Calculated properties

nickel monoaluminide (space group No. 221), Ni-site Zr, chemical potentials bounded by the elemental phases or spontaneous vacancy formation, competing compounds not considered by PBEsol on r2SCAN geometries (remark: not checked against measurements) -> defect formation energy of dissolved Zr, Ni-rich chemical potentials, bulk Zr reference 2.92 eV, defect formation energy of dissolved Zr, Al-rich chemical potentials, bulk Zr reference 1.80 eV